DFT results

a Σ27(552) grain boundary in Mo with S in hole 1; HSE06 (on a learned potential's structure, coarse mesh); energy of segregation per defect -3.20 eV; boundary energy γ 1.18 J m⁻²